| compound | symmetry | case | theory | remark | result | experiment |
|---|---|---|---|---|---|---|
| SrMg₂Ag | P4/mmm | - | DFT (PBEsol) | - | volume per atom 25 Å3/atom | - |
| Ta₆NbSbN₈O₈ | P1 | - | LAK | doubtful: it includes the strain energy of another functional's geometry | formation energy -2.0 eV per atom | - |
| YIn₂N₃ (010) | Immm | 4.8 Å thick layer | PBE0@PBE | - | IP 5.0 eV | - |
| cubic antiperovskite Ca₃NSb | - | - | DFT (PBEsol) | - | a-axis length 4.810 Å | a = 4.854 Å (cubic antiperovskite) |
| C | Fd-3m | (111) surface, 18.5 Å film, hydrogen-capped | DFT-LDA | - | surface energy referenced to the bulk and molecular H₂ -1.064 J/m² | - |
| BiSbTe₃ | P2/m | sheet, 2-layer stack | PBEsol+D3(BJ) | - | IP 4.9 eV | - |
| wurtzite indium antimonide (101̄0) | P6₃mc | 15.9 Å thick layer | DFT-LDA | - | theoretical direct band gap 0.287 eV | bulk InSb (sphalerite, F-43m): band gap = 0.17 eV (300 K, direct) |
| Hf₂Ti₃CN₄ | R3m | B dopant on a N site (BN) (site 3 of 4), 8.33% B-doped | DFT (PBE) | - | a-axis length 3.130 Å; cell parameter along the c axis 38.00 Å; ⟨d_NN⟩ (dopant site, 6-fold coordination) 2.279 Å; change in average atomic volume 1.250 % | - |
| Zn₄TeSe₃ | P4̄3m | neutral Se-site vacancy (VSe), calculated in a cell of 32 atoms | DFT (PBE) | - | average outward breathing displacement of the defect's nearest neighbours 0.015 Å; maximum host-atom displacement Δr_max 0.740 Å | - |
| Ge3Si3N8 | Pm | neutral Si vacancy (site 3 of 3), 28-atom cell | r2SCAN meta-GGA | - | average outward breathing displacement of the defect's nearest neighbours 0.175 Å; maximum host-atom displacement Δr_max 0.293 Å | - |
| TaNbN₂ | Cm | neutral Ta-site vacancy (VTa) (site 1 of 2), calculated in a cell of 24 atoms | r2SCAN meta-GGA | - | average outward breathing displacement of the defect's nearest neighbours 0.136 Å; maximum host-atom displacement Δr_max 0.165 Å | - |
| Nb₃CN₂ (001) | Immm | 4.7 Å thick layer | DFT (PBEsol) | - | mean nearest-neighbour distance 2.133 Å; geometric slab thickness excluding atomic radii 3.044 Å; shortest interatomic contact 2.091 Å | - |
| tetragonal LaOBiS₂ | - | sheet, 1 layer thick | r2SCAN+D3(BJ) | doubtful: it includes the strain energy of another functional's geometry | energy of cleavage 0.6 J/m² | - |
| indium(III) oxide (In₂O₃) | C2/m | - | DFT (PBEsol) | - | avg. distance from In to its 6 NNs 2.223 Å | - |
| GaAl₄P₅ (100) | I4̄ | 4.4 Å thick layer | DFT (PBEsol) | - | IP 5.6 eV | - |
| Hf₂ZrWC₄ (010) | C2/m | 6.4 Å thick layer | DFT (PBEsol) | - | specific surface energy 3.3 J/m² | - |